Simulation summary

Within HSE06 on r2SCAN geometries, an O atom (bonded to 2 In and 1 Ga at 1.83 to 2.10 Å) in a-InGaZnO (In:Ga:Zn = 2:3:1) (no defects, quench #4) (remark: such values missed their lab check; a learned potential made the glass) is found to have a quadrupole coupling C_Q of ¹⁷O of 5.91 MHz.

Within r²SCAN, an O atom (bonded to 3 In and 1 Zn at 2.10 to 2.30 Å) in amorphous indium zinc oxide with an atomic In:Zn ratio of 2:1 (no defects, quench #7) (remark: such values missed their lab check; a learned potential made the glass) is found to have a quadrupole coupling C_Q of ¹⁷O of 1.37 MHz and a field-gradient asymmetry η of 0.63.

An O atom (bonded to 4 In; 3.88 Å from the defect) at an O vacancy (charge +2; the missing O was bonded to 1 In, 1 Ga and 1 Zn; nearest metals In at 2.1 Å, Ga at 2.1 Å, Zn at 2.4 Å, In at 3.2 Å and Ga at 3.3 Å) in a-InGaZnO (In:Ga:Zn = 3:1:1) was studied in HSE06 on r2SCAN geometries (remark: such values missed their lab check; a learned potential made the glass; the sign means little, as η is near 1), where its quadrupole coupling C_Q of ¹⁷O equals 3.65 MHz.

An O atom (bonded to 2 In and 1 Zn; 3.55 Å from the defect) at an O vacancy (charge 0; the missing O was bonded to 2 In and 2 Zn; nearest metals Zn at 1.7 Å, In at 1.8 Å, In at 2.1 Å, Zn at 2.3 Å and Zn at 3.0 Å) in amorphous indium zinc oxide with an atomic In:Zn ratio of 1:1 was studied in LAK on r2SCAN geometries (remark: such values missed their lab check; a learned potential made the glass), where its quadrupole coupling C_Q of ¹⁷O equals 4.35 MHz.

An O atom (bonded to 1 In, 1 Ga and 1 Zn; 3.40 Å from the defect) at an O vacancy with one H 4.2 Å away (charge -1; as H on metal; the missing O was bonded to 2 In and 1 Zn; the metals nearest to the vacant site are In at 1.6 Å, In at 1.8 Å, Zn at 2.2 Å, Zn at 2.6 Å and In at 3.4 Å) in InGaZnO<sub>4</sub> in a low-density amorphous state at 5.24 g/cm³ was studied in LAK on r2SCAN geometries (remark: such values missed their lab check; a learned potential made the glass; metals trap two of the electrons, and in HSE06 such forms are almost never as stable as charge +1), where its quadrupole coupling C_Q of ¹⁷O equals -4.07 MHz.

Within HSE06 on r2SCAN geometries, an O atom (bonded to 1 Ga and 3 Zn; 2.89 Å from the defect) at an O vacancy (charge 0; the missing O was bonded to 1 Ga and 3 Zn; nearest metals Zn at 1.7 Å, Zn at 1.8 Å, Zn at 1.9 Å, Ga at 3.0 Å and Zn at 3.2 Å) in amorphous gallium zinc oxide with an atomic Ga:Zn ratio of 1:2 (remark: such values missed their lab check; a learned potential made the glass; includes a lasting rearrangement of the glass; the sign means little, as η is near 1) is found to have a quadrupole coupling C_Q of ¹⁷O of 3.53 MHz.

An O atom (bonded to 1 In and 3 Ga; 2.85 Å from the defect) at interstitial H (charge -1; as H on metal; nearest metals Ga at 1.7 Å, In at 1.8 Å, Ga at 2.3 Å, In at 2.8 Å and Ga at 3.6 Å) in amorphous In-Ga oxide (In:Ga = 1:5) was studied in LAK on r2SCAN geometries (remark: such values missed their lab check; a learned potential made the glass; usually not the lowest form at this charge; the sign means little, as η is near 1), where its quadrupole coupling C_Q of ¹⁷O equals -3.44 MHz.

An O atom (bonded to 4 In; 3.16 Å from the defect) at an O vacancy holding one H (charge -1; as H on metal; the missing O was bonded to 3 In; nearest metals In at 1.7 Å, In at 2.0 Å, In at 2.3 Å, In at 2.9 Å and Zn at 3.4 Å) in amorphous indium zinc oxide with an atomic In:Zn ratio of 5:1 was studied in r²SCAN (remark: such values missed their lab check; a learned potential made the glass; the structure isn't a minimum in HSE06; it may ionize in a larger cell; metals trap two of the electrons, and in HSE06 such forms are almost never as stable as charge +1), where its quadrupole coupling C_Q of ¹⁷O equals -2.93 MHz and its field-gradient asymmetry η equals 0.74.

Within HSE06 on r2SCAN geometries, an O atom (bonded to 4 In at 2.12 to 2.40 Å) in amorphous In2O3 (defect-free, quenched sample 7) (remark: such values missed their lab check; a learned potential made the glass) is found to have a quadrupole coupling C_Q of ¹⁷O of 3.60 MHz.

Within HSE06 on r2SCAN geometries, an O atom (bonded to 2 Ga and 1 Zn at 1.82 to 1.94 Å) in amorphous gallium zinc oxide with an atomic Ga:Zn ratio of 5:1 (no defects, quench #3) (remark: such values missed their lab check; a learned potential made the glass) is found to have a quadrupole coupling C_Q of ¹⁷O of 5.59 MHz.

Within r²SCAN, an O atom (bonded to 1 In and 2 Ga; 3.70 Å from the defect) at an O vacancy (charge 0; the missing O was bonded to 3 In and 1 Ga; nearest metals In at 1.7 Å, Ga at 1.8 Å, In at 2.2 Å, In at 2.6 Å and Ga at 3.0 Å) in amorphous In-Ga oxide (In:Ga = 1:1) (remark: such values missed their lab check; a learned potential made the glass) is found to have a quadrupole coupling C_Q of ¹⁷O of 3.60 MHz and a field-gradient asymmetry η of 0.88.

An O atom (bonded to 4 Zn; 3.58 Å from the defect) at interstitial H (charge -1; as H on metal; nearest metals Zn at 1.6 Å, Zn at 1.7 Å, Zn at 2.5 Å, Zn at 3.0 Å and Ga at 3.0 Å) in amorphous Ga-Zn oxide (Ga:Zn = 1:5) was studied in HSE06 on r2SCAN geometries (remark: such values missed their lab check; a learned potential made the glass; usually not the lowest form at this charge; includes a lasting rearrangement of the glass), where its quadrupole coupling C_Q of ¹⁷O equals 3.02 MHz.

An O atom (bonded to 3 Ga; 3.86 Å from the defect) at interstitial H (charge -1; as a hydroxyl; nearest metals Ga at 2.3 Å, Ga at 2.3 Å, Ga at 2.4 Å, Ga at 2.5 Å and Ga at 2.9 Å) in amorphous Ga2O3 was studied in LAK on r2SCAN geometries (remark: such values missed their lab check; a learned potential made the glass; metals trap two of the electrons; includes a lasting rearrangement of the glass), where its quadrupole coupling C_Q of ¹⁷O equals 4.37 MHz.

Within r²SCAN, an O atom (of a hydroxyl; neighbours Ga at 1.90 Å (which has 4 O), Zn at 1.98 Å (4 O), Zn at 2.46 Å (3 O); H at 0.987 Å; 0.99 Å from the defect) at interstitial H (charge -1; as a hydroxyl; nearest metals Ga at 2.4 Å, Zn at 2.5 Å, Zn at 2.6 Å, Zn at 2.6 Å and Ga at 2.7 Å) in amorphous gallium zinc oxide with an atomic Ga:Zn ratio of 2:1 (remark: such values missed their lab check; a learned potential made the glass; metals trap two of the electrons; includes a lasting rearrangement of the glass) is found to have a quadrupole coupling C_Q of ¹⁷O of -5.40 MHz and a field-gradient asymmetry η of 0.68.

Within HSE06 on r2SCAN geometries, an O atom (bonded to 2 In, 1 Ga and 1 Zn at 2.01 to 2.11 Å) in a-InGaZnO (In:Ga:Zn = 3:2:1) (no defects, quench #7) (remark: such values missed their lab check; a learned potential made the glass) is found to have a quadrupole coupling C_Q of ¹⁷O of 2.60 MHz.

An O atom (bonded to 3 Ga at 1.85 to 1.87 Å) in amorphous indium gallium oxide with an atomic In:Ga ratio of 2:1 (no defects, quench #5) was studied in HSE06 on r2SCAN geometries (remark: such values missed their lab check; a learned potential made the glass), where its quadrupole coupling C_Q of ¹⁷O equals 5.27 MHz.

Within HSE06 on r2SCAN geometries, an O atom (bonded to 1 In and 2 Ga; 3.31 Å from the defect) at interstitial H (charge -1; as a hydroxyl; nearest metals Zn at 2.3 Å, Zn at 2.4 Å, Ga at 2.7 Å, Zn at 2.9 Å and Ga at 3.0 Å) in a-InGaZnO (In:Ga:Zn = 2:1:3) (remark: such values missed their lab check; a learned potential made the glass; it may ionize in a larger cell; metals trap two of the electrons, and in HSE06 such forms are almost never as stable as charge +1) is found to have a quadrupole coupling C_Q of ¹⁷O of 5.06 MHz.

An O atom (bonded to 1 In and 2 Ga; 3.60 Å from the defect) at interstitial H (charge -1; as H on metal; nearest metals Ga at 1.7 Å, In at 1.9 Å, Ga at 3.0 Å, Ga at 3.3 Å and In at 3.3 Å) in amorphous indium gallium oxide with an atomic In:Ga ratio of 1:2 was studied in LAK on r2SCAN geometries (remark: such values missed their lab check; a learned potential made the glass; usually not the lowest form at this charge), where its quadrupole coupling C_Q of ¹⁷O equals 4.25 MHz.

An O atom (bonded to 1 Ga and 2 Zn at 1.79 to 1.95 Å) in a-InGaZnO (In:Ga:Zn = 1:4:1) (no defects, quench #7) was studied in HSE06 on r2SCAN geometries (remark: such values missed their lab check; a learned potential made the glass), where its quadrupole coupling C_Q of ¹⁷O equals 3.70 MHz.

Within r²SCAN, an O atom (bonded to 3 Ga at 1.85 to 1.89 Å) in a-InGaZnO (In:Ga:Zn = 1:3:2) (no defects, quench #6) (remark: such values missed their lab check; a learned potential made the glass) is found to have a quadrupole coupling C_Q of ¹⁷O of 6.02 MHz and a field-gradient asymmetry η of 0.10.

An O atom (bonded to 3 In; to 3 In and 1 Zn without the defect; 3.76 Å from the defect) at an O vacancy holding two H (charge +2; as one H on metal and a hydroxyl; the missing O was bonded to 1 In and 3 Zn; nearest metals In at 1.9 Å, Zn at 2.2 Å, Zn at 2.2 Å, Zn at 2.3 Å and In at 3.3 Å) in amorphous indium zinc oxide with an atomic In:Zn ratio of 1:3 was studied in HSE06 on r2SCAN geometries (remark: such values missed their lab check; a learned potential made the glass), where its quadrupole coupling C_Q of ¹⁷O equals 6.14 MHz.

Within HSE06 on r2SCAN geometries, an O atom (bonded to 2 In and 2 Ga; 2.88 Å from the defect) at an O vacancy (charge +2; the missing O was bonded to 2 In and 1 Ga; nearest metals In at 2.5 Å, Ga at 2.6 Å, In at 2.6 Å, In at 3.2 Å and In at 3.5 Å) in a-InGaZnO (In:Ga:Zn = 4:1:1) (remark: such values missed their lab check; a learned potential made the glass) is found to have a quadrupole coupling C_Q of ¹⁷O of -2.52 MHz.

An O atom (bonded to 2 In and 2 Zn; 2.81 Å from the defect) at an O vacancy holding one H (charge -1; as H on metal; the missing O was bonded to 5 Zn; nearest metals Zn at 1.8 Å, Zn at 1.9 Å, Zn at 2.1 Å, Zn at 2.2 Å and Zn at 2.3 Å) in amorphous indium zinc oxide with an atomic In:Zn ratio of 1:2 was studied in LAK on r2SCAN geometries (remark: such values missed their lab check; a learned potential made the glass; it may ionize in a larger cell; metals trap two of the electrons, and in HSE06 such forms are almost never as stable as charge +1), where its quadrupole coupling C_Q of ¹⁷O equals -1.38 MHz.

An O atom (bonded to 1 In and 3 Zn; 3.27 Å from the defect) at interstitial H (charge -1; as H on metal; nearest metals Zn at 1.6 Å, In at 2.0 Å, In at 3.3 Å, In at 3.3 Å and Zn at 3.4 Å) in a-InGaZnO (In:Ga:Zn = 5:1:6) was studied in r²SCAN (remark: such values missed their lab check; a learned potential made the glass; usually not the lowest form at this charge), where its quadrupole coupling C_Q of ¹⁷O equals 2.15 MHz and its field-gradient asymmetry η equals 0.42.

An O atom (bonded to 3 In at 2.06 to 2.13 Å) in a-InGaZnO (In:Ga:Zn = 5:1:3) (no defects, quench #6) was studied in HSE06 on r2SCAN geometries (remark: such values missed their lab check; a learned potential made the glass), where its quadrupole coupling C_Q of ¹⁷O equals 5.18 MHz.

An O atom (bonded to 4 Zn; 2.49 Å from the defect) at an O vacancy holding two H (charge 0; as two H on metals; the missing O was bonded to 4 Zn; nearest metals Zn at 1.9 Å, Zn at 1.9 Å, Zn at 2.3 Å, Zn at 2.4 Å and Zn at 3.1 Å) in amorphous indium zinc oxide with an atomic In:Zn ratio of 1:5 was studied in LAK on r2SCAN geometries (remark: such values missed their lab check; a learned potential made the glass), where its quadrupole coupling C_Q of ¹⁷O equals 2.82 MHz.

An O atom (bonded to 1 In and 2 Ga; 3.63 Å from the defect) at an O vacancy holding two H (charge 0; as two H on metals; the missing O was bonded to 1 In, 1 Ga and 1 Zn; nearest metals Zn at 1.8 Å, Ga at 2.1 Å, In at 2.6 Å, Ga at 3.1 Å and Ga at 3.2 Å) in a-InGaZnO (In:Ga:Zn = 1:2:1) was studied in r²SCAN (remark: such values missed their lab check; a learned potential made the glass), where its quadrupole coupling C_Q of ¹⁷O equals -3.39 MHz and its field-gradient asymmetry η equals 0.83.

An O atom (bonded to 3 In; 2.66 Å from the defect) at an O vacancy with one H 3.6 Å away (charge -1; as H on metal; the missing O was bonded to 3 In and 1 Zn; the metals nearest to the vacant site are In at 1.7 Å, In at 2.0 Å, In at 2.3 Å, In at 3.5 Å and In at 3.9 Å) in amorphous In-Ga-Zn oxide (In:Ga:Zn = 10:1:1) was studied in r²SCAN (remark: such values missed their lab check; a learned potential made the glass; it may ionize in a larger cell; metals trap two of the electrons, and in HSE06 such forms are almost never as stable as charge +1), where its quadrupole coupling C_Q of ¹⁷O equals 5.01 MHz and its field-gradient asymmetry η equals 0.72.

An O atom (neighbours Zn at 1.92 Å (which has 3 O), Zn at 1.96 Å (4 O), Zn at 2.03 Å (3 O), In at 2.35 Å (5 O); 2.66 Å from the defect) at an O vacancy (charge 0; the missing O was bonded to 1 Ga and 3 Zn; nearest metals Zn at 1.4 Å, Ga at 1.6 Å, Zn at 2.4 Å, Zn at 2.6 Å and Zn at 3.3 Å) in amorphous In-Ga-Zn oxide (In:Ga:Zn = 1:3:6) was studied in r²SCAN (remark: such values missed their lab check; a learned potential made the glass; includes a lasting rearrangement of the glass), where its quadrupole coupling C_Q of ¹⁷O equals -4.10 MHz and its field-gradient asymmetry η equals 0.12.

Within LAK on r2SCAN geometries, an O atom (bonded to 1 In, 1 Ga and 2 Zn; 3.77 Å from the defect) at interstitial H (charge -1; as a hydroxyl; nearest metals In at 2.6 Å, In at 2.6 Å, Zn at 2.8 Å, In at 2.9 Å and Zn at 3.1 Å) in a-InGaZnO (In:Ga:Zn = 2:1:2) (remark: such values missed their lab check; a learned potential made the glass; it may ionize in a larger cell; metals trap two of the electrons, and in HSE06 such forms are almost never as stable as charge +1) is found to have a quadrupole coupling C_Q of ¹⁷O of 2.34 MHz.

Within r²SCAN, an O atom (bonded to 3 In; 2.89 Å from the defect) at an O vacancy holding one H (charge -1; as H on metal; the missing O was bonded to 1 In, 1 Ga and 1 Zn; nearest metals Ga at 1.5 Å, In at 1.8 Å, Zn at 2.1 Å, In at 3.6 Å and In at 3.6 Å) in a-InGaZnO (In:Ga:Zn = 2:1:1) (remark: such values missed their lab check; a learned potential made the glass; it may ionize in a larger cell; metals trap two of the electrons, and in HSE06 such forms are almost never as stable as charge +1) is found to have a quadrupole coupling C_Q of ¹⁷O of 4.61 MHz and a field-gradient asymmetry η of 0.09.